Calculations on gaseous In(MeCp)Me2 (name: dimethyl(methylcyclopentadienyl)indium) with G0W0@ωB97X-D3(BJ)//ωB97X-D3(BJ) (remark: not checked against measurements) yield a binding energy of occupied level 14, counted from the highest, with levels of like energy grouped of 20.9 eV, a binding energy of occupied level 15, counted from the highest, with levels of like energy grouped of 21.6 eV, a binding energy of occupied level 16, counted from the highest, with levels of like energy grouped of 23.4 eV, a binding energy of occupied level 17, counted from the highest, with levels of like energy grouped of 23.8 eV, a binding energy of occupied level 18, counted from the highest, with levels of like energy grouped of 23.9 eV and a binding energy of occupied level 19, counted from the highest, with levels of like energy grouped of 24.0 eV.